First-principles data

r²SCAN+rVV10 gives the reaction Mo(cht)(CO)3 → C10H7MoO3* + H* (by C-H scission, on the surface's metal atoms; Mo(cht)(CO)3 = tricarbonyl(cycloheptatriene)molybdenum) at a full inhibitor layer of 3-hexyne (bound by hexyne → C6H9* + ½ H2; 2.8 per nm²) on TiN(100) (clean surface) (in-plane cell area 1.78 nm²) a reacting C-H distance at the transition state of 1.82 Å, a reacting H-Ti distance at the transition state of 1.99 Å and a reacting C-Ti distance at the transition state of 3.71 Å.